Simulation summary

one Ar atom on free-standing monolayer 1H-MoS2 with two S vacancies, one in each face and as close as they can be (at the top of the permeation barrier) was studied in r2SCAN+rVV10 (remark: bonds of the sheet break open; new bonds form within the sheet; within the noise), where its frozen-sheet imaginary wave number ν̃‡ along the reaction coordinate equals 55 cm^-1.